Calculated properties

With r²SCAN, we obtain for Al4ZnAg3 (Immm) a nearest neighbours (Ag–Zn) of 2.62 Å and a nearest neighbours (Ag–Al) of 2.69 Å. With r²SCAN, we obtain for AlNbPt2 (P6_3/mmc) a nearest neighbours (Pt–Al) of 2.55 Å and a nearest neighbours (Pt–Nb) of 2.80 Å. Calculations on Al2AuIrTi2 (P-6m2) with r²SCAN yield a nearest neighbours (Au–Al) of 2.54 Å, a nearest neighbours (Ir–Al) of 2.54 Å and a nearest neighbours (Ti–Ti) of 2.57 Å. Calculations on CuPS3 (C2/m) with r²SCAN+rVV10 yield a nearest neighbours (P–S) of 2.03 Å and a nearest neighbours (Cu–S) of 2.48 Å. With r²SCAN+rVV10, we obtain for Rb2Te2 (P-62m) a nearest neighbours (Te–Te) of 2.79 Å and a nearest neighbours (Rb–Te) of 3.66 Å. With r²SCAN, we obtain for NdSrIO6 (P-31c) a nearest neighbours (I–O) of 1.89 Å, a nearest neighbours (Nd–O) of 2.38 Å and a nearest neighbours (Sr–O) of 2.56 Å. Calculations on Ga2Ca3Ge4 (C2/m) with r²SCAN yield a nearest neighbours (Ga–Ge) of 2.50 Å, a nearest neighbours (Ge–Ge) of 2.57 Å and a nearest neighbours (Ca–Ge) of 2.95 Å. Calculations on Mn2CuTl3Cl9 (C2/m) with r²SCAN+U yield a nearest neighbours (Cu–Cl) of 2.33 Å, a nearest neighbours (Mn–Cl) of 2.42 Å and a nearest neighbours (Tl–Cl) of 3.22 Å.